First-principles data

compound & symmetry & system & expt. & functional & remark & result \\
\hline
Hf2 Si6 Ti1 & C222, #21 & - & - & rSCAN & - & density of states within about 0.2 eV of the Fermi level 0.368 states/eV per atom \\
Heusler ScCo₂Sn & - & at p = 20 GPa & - & HISS & doubtful; without LO-TO splitting & top optical phonon 324 cm⁻¹ \\
ZrNi2Sn & P63/mmc & on the lattice of ZrNi2Al & - & DFT (PBEsol) & - & density of states within about 0.2 eV of the Fermi level 0.686 states/eV per atom \\
Al1 As1 B1 Ga2 Sb3 & Pm, #6 & - & - & SevenNet-l3i5 (machine-learned potential) & - & volume 25.1 Å³ per atom \\
Hf3PtZn2 & P-3m1 & - & - & r2SCAN meta-GGA & - & density of states within about 0.2 eV of the Fermi level 0.827 states/eV per atom; Drude plasma energy (mean over directions) 3.495 eV; Drude plasma energy (in the basal plane) 3.478 eV; Drude plasma energy (along c) 3.529 eV; resistivity times mean free path, ρλ (mean over directions) 12.84 10⁻¹⁶ Ω m²; resistivity times mean free path, ρλ (in the basal plane) 12.61 10⁻¹⁶ Ω m² \\
Cs1 F6 Ge2 Rb1 & Pm, #6 & - & - & WC & - & calculated band gap 3.57 eV \\
Se3 Tl1 Y1 & R3m, #160 & - & - & SCAN0 & - & calculated band gap 1.69 eV \\
MgLu3N & Pm-3m & - & - & HSE06 hybrid DFT & - & density of states within about 0.2 eV of the Fermi level 0.549 states/eV per atom \\
O1 Sc1 Zr3 & Pm-3m, #221 & - & - & HSE06 hybrid DFT & - & volume 18.8 Å³ per atom \\
C4 Nb1 Ti3 & Pmmm, #47 & - & - & r2SCAN meta-GGA & - & electron-phonon coupling constant λ 0.419; electrons' mean free path at 300 K 8.271 nm \\
21R-SiC & - & +2.4% [1-100] uniaxial strain & unstrained SiC (3C, F-43m): smallest direct gap = 5.8 eV (X5v-X1c critical point transition, assigned with band calculation, reflectivity) & DSH & - & calculated smallest direct gap 4.123 eV \\
Si7 Sn1 & R3, #146 & - & - & MACE-MPA-0 (machine-learned potential) & - & volume 19.9 Å³ per atom \\